CdAlBiS [R3m] by r²SCAN → mass density 5.513 g/cc, mean NN distance 2.482 Å, lattice parameter along the a axis 4.360 Å, lattice parameter c 20.89 Å, average Bi-site bond length (4 nearest neighbors) 2.733 Å